[HSE06 on r²SCAN geometries] amorphous phase of InGaZnO₄ (3 K/ps quench), O atom (bonded to 2 In and 3 Zn; to 2 In and 2 Zn without the defect; 3.75 Å from the defect) at interstitial H (charge +1; as a hydroxyl; nearest metals Zn at 2.4 Å, Zn at 2.5 Å, In at 2.6 Å, Ga at 2.9 Å and In at 3.0 Å) (remark: such values missed their lab check; a learned potential made the glass; includes a lasting rearrangement of the glass): ¹⁷O quadrupolar coupling constant C_Q = 2.53 MHz